| compound | system | method | remark | oxygen-17 quadrupolar coupling C_Q [MHz] |
|---|---|---|---|---|
| melt-quenched amorphous InGaZnO₄ (quench rate 3 K/ps) | O atom (bonded to 1 In, 1 Ga and 2 Zn; 3.85 Å from the defect) at interstitial H (charge -1; as H on metal; nearest metals Zn at 1.7 Å, Zn at 1.9 Å, In at 2.2 Å, Ga at 2.7 Å and Ga at 3.1 Å) | HSE06 on r²SCAN geometries | such values missed their lab check; a learned potential made the glass; usually not the lowest form at this charge; includes a lasting rearrangement of the glass | 2.69 |